Calculated properties

Si11 Sn1 [R3], (0001) in-plane biaxial strain of +3% / DFT (LDA) / out-of-plane strain normal to (0001) -0.983 %
Al2 C2 Nb3 Ti1 [P-3m1], (0001) in-plane biaxial strain of +2% / DFT-PBE / out-of-plane strain normal to (0001) -1.475 %
Ga1 In1 P1 Sb1 [R3m], (0001) in-plane biaxial strain of -0.5% / DFT-PBEsol / out-of-plane strain normal to (0001) 0.273 %
Ge1 Si1 Sn2 [R3m], (0001) in-plane biaxial strain of +2.4% / DFT-PBE / out-of-plane strain normal to (0001) -1.074 %
1T-HfS2 [P-3m1], +3% biaxial strain in the (0001) plane / PBE+D3(BJ) / out-of-plane strain normal to (0001) -1.307 %
θ-TaN [P-6m2], -4.5% biaxial strain in the (0001) plane / DFT-PBEsol / out-of-plane strain normal to (0001) 1.944 %
hexagonal trirubidium antimonide, (0001) in-plane biaxial strain of -2.4% / DFT-PBEsol / out-of-plane strain normal to (0001) 0.806 %
Bi2 Fe1 O6 Ru1 [R3], (0001) in-plane biaxial strain of +2% / DFT-PBEsol / out-of-plane strain normal to (0001) -3.324 %
Ge1 Si4 Sn3 [R3m], (0001) in-plane biaxial strain of +1.6% / DFT-PBEsol / out-of-plane strain normal to (0001) -0.799 %
InGa2AlSe4 [P3m1], +1% biaxial strain in the (0001) plane / PBE+D3(BJ) / out-of-plane strain normal to (0001) -0.604 %
ReSSe [P-3m1], +1% biaxial strain in the (0001) plane / r²SCAN+D3(BJ) / out-of-plane strain normal to (0001) -0.999 %
hexagonal LaCl3 [P63/m], -1.6% biaxial strain in the (0001) plane / DFT-PBEsol / out-of-plane strain normal to (0001) 1.378 %
Al3 Ga5 Se8 [P3m1], (0001) in-plane biaxial strain of +1% / PBE+D3(BJ) / out-of-plane strain normal to (0001) -0.574 %
2H-SiC [P63mc], -1% biaxial strain in the (0001) plane / DFT-PBE / out-of-plane strain normal to (0001) 0.189 %
Ga2 In2 S3 Se1 [P3m1], (0001) in-plane biaxial strain of +1.5% / PBE+D3(BJ) / out-of-plane strain normal to (0001) -0.889 %
Cd1 Se2 Zn1 [R3m], (0001) in-plane biaxial strain of +2% / DFT-PBEsol / out-of-plane strain normal to (0001) -1.484 %
Fe3 Si1 Sn1 [R3m], (0001) in-plane biaxial strain of +2% / DFT-PBE / out-of-plane strain normal to (0001) -1.090 %
Hg2 S1 Se1 [P3m1], (0001) in-plane biaxial strain of -1.5% / DFT-PBE / out-of-plane strain normal to (0001) 1.258 %
Mg1 O6 Zn5 [P3m1], (0001) in-plane biaxial strain of +1% / DFT-PBE / out-of-plane strain normal to (0001) -0.963 %
Cr1 F12 K4 Pt1 [R-3m], (0001) in-plane biaxial strain of +0.5% / DFT-PBE / out-of-plane strain normal to (0001) -0.452 %
Fe1 Ni1 O6 Si2 [R-3], (0001) in-plane biaxial strain of -1% / DFT-PBE / out-of-plane strain normal to (0001) 0.950 %
Li2NbBiO6 [R3], +3.6% biaxial strain in the (0001) plane / DFT-PBEsol / out-of-plane strain normal to (0001) -0.242 %
Al3 As5 In2 [R3m], (0001) in-plane biaxial strain of +3% / DFT (LDA) / out-of-plane strain normal to (0001) -1.642 %
Mo1 Re1 S2 Te2 [P3m1], (0001) in-plane biaxial strain of -0.8% / PBE+D3(BJ) / out-of-plane strain normal to (0001) 0.500 %